We ran EAM (force field) on tetragonal AgCu<sub>2</sub>Mg (I4/mmm, no. 139) (remark: without LO-TO splitting) and found that its ω<sub>max</sub>(Γ) is 312 cm^-1.
When a neutral vacant Y site (Va<sub>Y</sub>) (next to 2 Cu and 5 Pd) in orthorhombic CuPd<sub>3</sub>Y<sub>4</sub> (Pmm2, no. 25) (pure-element reservoirs, 32-atom supercell) is calculated with DFT (LDA) (remark: doubtful: it includes the strain energy of another functional's geometry), the energy of formation is 3.80 eV.
When trigonal O<sub>8</sub>Si<sub>2</sub>Sr<sub>3</sub>V (P-3m1, no. 164) is calculated with DFT-HSE06, the computed widest DOS gap near the Fermi level E<sub>F</sub> is 3.377 eV, the computed energy gap between occupied and unoccupied states is 3.377 eV and the maximum site-projected spin moment is 2.379 μ_B.
When an isolated sheet of monoclinic GeO<sub>6</sub>Pd<sub>2</sub> (C2/m, no. 12) (2L) is calculated with HSE06+D3(BJ), the IP is 9.31 eV.
When the (010) surface of Ni2Si (Pmmn) (9.4 Å film) is calculated with HSEsol (remark: doubtful: it includes the strain energy of another functional's geometry), the surface energy is 2.35 J m⁻².
When Sr substituting for Ca in Ca2Pd3Zn (R-3m) (1 in 8) is calculated with DFT-r2SCAN, the density of electronic states g(E) within roughly 0.4 eV on either side of the Fermi level is 0.326 states/eV per atom.
We ran SOGGA11 on a neutral Zn-on-Ag antisite in Mg2Sc2Au2AgZn (P-4m2) (32-atom cell) and found that its density of electronic states g(E) within roughly 0.4 eV on either side of the Fermi level is 0.506 states/eV per atom.
When a neutral vacant C site (Va<sub>C</sub>) (site 2 of 2) in orthorhombic C<sub>4</sub>NZr<sub>5</sub> (Immm, no. 71) (30-site supercell) is calculated with DFT (LDA), the density of electronic states g(E) within roughly 0.4 eV on either side of the Fermi level is 0.216 states/eV per atom.